low-density non-crystalline InGaZnO4 (mass density 5.53 g/cm³), Ga atom (bonded to 4 O; 3.21 Å from the defect) at interstitial H (charge +1; as a hydroxyl; nearest metals Zn at 2.5 Å, In at 2.6 Å, Zn at 2.6 Å, Ga at 2.7 Å and Zn at 2.9 Å)
functional: HSE06 on r2SCAN geometries
remark: such values missed their lab check; a learned potential made the glass; the structure isn't a minimum in HSE06; includes a lasting rearrangement of the glass
⁷¹Ga QCC (C_Q): 16.5 MHz